A 2D sheet of PbSe (Cmcm, no. 63) (3 monolayers) was studied in r²SCAN+rVV10, where its valence band maximum below the vacuum level equals 4.6 eV.

a Be₃CdS₃Se(11-20) slab (R3m, no. 160) (5.4 Å thin film) was studied in HSE03, where its valence band maximum below the vacuum level equals 6.3 eV.